First-principles data

Task: estimate the PBE result for the (10-10) facet of trigonal CuAuSb2 [P-3m1, #164] (3.8 Å film).
Answer: density of states within about 0.2 eV of the Fermi energy 0.253 states/eV per atom

Q: What does optB88-vdW give for the (001) facet of orthorhombic ordered Zr0.2Ti0.8N [Immm, #71] (15.2 Å film)?
A: The density of states within about 0.2 eV of the Fermi energy is 0.475 states/eV per atom.

Q: What does LDA give for C54 TiGe2?
A: The density of states within about 0.2 eV of the Fermi energy is 0.366 states/eV per atom.

Q: What does PBEsol give for the (110) facet of tetragonal BiPb [P4/mmm, #123] (9.8 Å film)?
A: The density of states within about 0.2 eV of the Fermi energy is 0.614 states/eV per atom.

Q: What does PBE give for the (001) facet of C11b MoSi2 (7.8 Å film)?
A: The density of states within about 0.2 eV of the Fermi energy is 0.465 states/eV per atom.

Q: What does PBEsol give for the (111) facet of fluorite-type CoSi2 (9.2 Å film)?
A: The density of states within about 0.2 eV of the Fermi energy is 0.699 states/eV per atom.

Task: estimate the PBE result for the (010) facet of orthorhombic NiFeB2 [Pmn21, #31] (20.8 Å film) (remark: doubtful).
Answer: density of states within about 0.2 eV of the Fermi energy 0.569 states/eV per atom

Task: estimate the PBEsol result for the (11-20) facet of trigonal NbMnAs2 [P-3m1, #164] (3.4 Å film).
Answer: density of states within about 0.2 eV of the Fermi energy 0.519 states/eV per atom, spin polarization ratio near the Fermi energy -26.75 % and maximum spin magnetic moment on a single atom 3.291 Bohr magnetons